[HSE06 + transition-state theory with r2SCAN prefactors] H_O (one H on an O site) in amorphous In-Ga-Zn oxide with In:Ga:Zn = 2:1:1, avg. over sites (remark: a learned potential made the glass; not checked against measurements): log10 of the lowest-barrier hop's rate per second (charge +1, H moves among the metals, at 100 °C) = -9.9, log10 of the lowest-barrier hop's rate per second (charge +1, H moves among the metals, at 250 °C) = -3.3, log10 of the lowest-barrier hop's rate per second (charge +1, H moves among the metals, at 400 °C) = 0.4